First-principles data

InLuYF₇ (Amm2); r2SCAN; energy of formation: -3.87 eV/atom
OsLiCl₆ (P1̄); PET-OMat-S (machine-learned potential); energy of formation: -0.94 eV/atom
indium monotelluride (R3̄m); LDA (remark: doubtful: it includes the strain energy of another functional's geometry); energy of formation: -0.27 eV/atom; vs observed: InTe (I4/mcm): formation enthalpy = -17.2 kcal/mol (298 K)
CrMgBr₆ (R3̄); PBEsol; energy of formation: -0.99 eV/atom
ordered Mg₀.₅Zn₀.₅Ag (P4/mmm); r2SCAN; energy of formation: -0.12 eV/atom
RuIn2 (Fddd); MS1; energy of formation: 0.02 eV/atom
ZnCdGeO₄ (Imma); r2SCAN; energy of formation: -1.51 eV/atom
palladium diantimonide (Pnnm); PBEsol; energy of formation: -0.36 eV/atom
ordered CdS₀.₇₅Te₀.₂₅ (Amm2); LDA; energy of formation: -0.56 eV/atom
MoNbTiGe (P4mm); PET-OMat-S (machine-learned potential); energy of formation: -0.33 eV/atom
K2InTlI6 (R3); LDA; energy of formation: -1.17 eV/atom
KVCl6 (F-43m); AM05; energy of formation: -1.21 eV/atom
ordered Sr₀.₅Ca₂.₅GeO (I4/mmm); r2SCAN+rVV10; energy of formation: -1.74 eV/atom
Pt₃Nb (Pm3̄m); r2SCAN-L; energy of formation: -0.50 eV/atom
Cu₂AuAgCa₂Si₄ (C222); LDA (remark: doubtful: it includes the strain energy of another functional's geometry); energy of formation: -0.45 eV/atom
AgRuMo (I4mm); OFR2; energy of formation: 0.34 eV/atom
Au₅W (Cmmm); HSE06; energy of formation: 0.46 eV/atom
AgCu₂Pd (P4/mmm); r2SCAN; energy of formation: -0.04 eV/atom
SnAgLa₂ (Fm3̄m); r2SCAN-L; energy of formation: -0.57 eV/atom
Mo₂Ti₃Si₂C₇ (R3m); PBEsol; energy of formation: 0.07 eV/atom
CrSc₂S₄ (C2/m); r2SCAN; energy of formation: -1.81 eV/atom
Ti₂B (R3m); HSE06 (remark: doubtful: it includes the strain energy of another functional's geometry); energy of formation: -0.54 eV/atom
PdRaBr₆ (R3̄m); PBEsol; energy of formation: -1.11 eV/atom
Sn₂PdAg₅ (I4/mmm); LDA; energy of formation: -0.10 eV/atom